First-principles data

Compound, Symmetry, System, Functional, Remark, Result
Cs6Br5Cl, P-62m, -, r2SCAN meta-GGA, -, average volume per atom 47.8 Å³/atom
MgBi2Te4, R-3m, +1.2% shear strain between [0001] and [1-100], rVV10, -, total energy per atom referenced to zero strain 0.335 meV atom⁻¹; τ 0.270 GPa
MgRhSb, F-43m, -, DFT-LDA, without LO-TO splitting, top zone-centre optical mode 253 1/cm
ordered K0.5Rb0.5IO3, Pm, -, DFT (PBEsol), -, conduction-band effective mass 0.44 mₑ
LiICl, P1, -, DFT (PBEsol), -, mass per unit volume 3.042 g/cm3; average nearest-neighbor distance ⟨d_NN⟩ 2.472 Å; cell parameter a 4.199 Å; unit-cell parameter b 4.252 Å; c-axis lattice parameter 10.45 Å; average first-shell bond length around the Li site 3.061 Å
KHS, I4/m, -, HSE06 hybrid DFT, -, calculated smallest direct gap 4.374 eV
Zr4C3P, Pm-3m, -, DFT-LDA, -, average volume per atom 13.8 Å³/atom
CrB-type YGe, Cmcm, -3.6% [100] uniaxial strain, DFT (PBEsol), -, density of states N(E) averaged over approximately E_F ± 0.2 eV 0.563 states/eV per atom; mean magnitude of the group velocity on the Fermi surface 4.170 10⁵ m/s; stress along the uniaxial loading direction (positive for tension) -4.319 GPa